r2SCAN+rVV10 gives a surface Si atom (bonded to 4 N, and to O of the adsorbate; 1.6 Å below the adsorbate-free surface's top heavy atom) beside intact adsorbed MeOH on amorphous Si3N4 terminated with 4.3 F and 4.3 NH per nm² (adsorption density 0.86 nm⁻²) (remark: one small patch, and a learned potential made the glass; the surface is metastable, as it has a lower form) a shortest Si–N bond length of 1.73 Å, a maximum bond distance r_max(Si–N) of 1.84 Å and a d(Si–O_ads) of 2.01 Å.